DFT results

Formula	Space group	System	Method	Substitution energy E_sub [eV]
CaAl2Si2	P6_3/mmc, no. 194	As atom occupying a Si lattice site, site fraction 1/12	r2SCAN meta-GGA	-1.05